Simulation summary

## hafnium orthosilicate [F-43m, cubic]
SCAN results
mean electron mass: 0.64 m_e

## ordered Mg0.4Zn0.6O [Cm, monoclinic], (001) biaxial strain, ε = -2.4%
DFT (PBEsol) results
mean electron mass: 0.24 m_e

## CuAlCl4 [P2/m], -2.4% uniaxial strain along [100]
DFT-LDA results
mean electron mass: 0.42 m_e

## YAl3O6 [R3], +1.6% uniaxial strain along [0001]
DFT (PBEsol) results
mean electron mass: 0.42 m_e